{"compound": "transition state of the gas-phase protolysis Ti(N(CH3)2)3Cp + HI → Ti(N(CH3)2)3I + CpH", "system": "singlet pathway", "method": "ωB97X-D3(BJ)", "Ti-C distance (breaking bond) [Å]": 2.47, "Ti–C Mayer BO (bond being broken)": 1.08, "H-I distance (breaking bond) [Å]": 2.47, "H–I Mayer BO (bond being broken)": 0.20, "r(Ti–I) for the bond being formed [Å]": 5.46, "Mayer bond order of the incipient Ti···I bond": 0.02}
{"compound": "the product complex of the gas-phase ligand exchange Ti(CH3)2Cp2 + Zn(C2H5)2 → Ti(C2H5)(CH3)Cp2 + Zn(C2H5)(CH3)", "system": "singlet", "method": "ωB97X-D3(BJ)", "scissile Ti–C bond distance [Å]": 4.77, "Ti-C MBO (bond broken on reaction)": 0.00, "scissile Zn–C bond distance [Å]": 3.20, "Zn-C MBO (bond broken on reaction)": 0.06, "d(Ti–C) for the bond formed by the reaction [Å]": 2.16, "Ti–C Mayer BO (bond made in the reaction)": 1.01}